Computed values

Formula, Case, Method, Remark, net magnetic moment (spin only) in charge state -1 [μ_B]
Al-for-Ga substitution with extra F near the interface of a-SiO2 capping a-InGaZnO4 (model 2), 6.4 Å into the amorphous InGaZnO4 from interface 1, HSE06 hybrid DFT, one site in one model; the passivant doesn't stay bonded at the defect, 0.00